{"formula": "H3PO4-assisted hydrolysis of the Si–N bond in the silicon nitride cluster model Si(NH2)2(OH)-NHSiH3 in aqueous solution", "case": "3 further explicit waters, etchant at 1 mol/L, associative path", "xc": "LC-ωPBE-D3(BJ)/SMD//B3LYP-D4", "remark": "this method missed its lab check", "Gibbs energy of the eighth transition state relative to the separated reactants (Si-N breaks, 25 °C) [kJ/mol]": -19.8, "ΔG of the product complex vs. separated reactants (25 °C) [kJ/mol]": -46.9}
{"formula": "aqueous reaction Si(NH2)3-NHSi(OH)3 + HF + H3O⁺ (Si–N cleavage, silicon nitride cluster model)", "case": "3 further explicit waters, etchant at 1 mol/L, its parts already together, associative path", "xc": "ωB97M-V/C-PCM//B3LYP-D4", "remark": "this method missed its lab check", "Gibbs energy of the eighth transition state relative to the separated reactants (Si-N breaks, 25 °C) [kJ/mol]": -108.3, "ΔG of the product complex vs. separated reactants (25 °C) [kJ/mol]": -198.5}
{"formula": "Si–N bond cleavage by H2O, aided by H2PO4⁻(aq), in the Si(NH2)2F-NHSiH3 cluster model of silicon nitride", "case": "3 further explicit waters, etchant at 1 mol/L, associative path", "xc": "ωB97M-V/C-PCM//B3LYP-D4", "remark": "this method missed its lab check", "Gibbs energy of the eighth transition state relative to the separated reactants (Si-N breaks, 25 °C) [kJ/mol]": -9.8, "ΔG of the product complex vs. separated reactants (25 °C) [kJ/mol]": -52.5}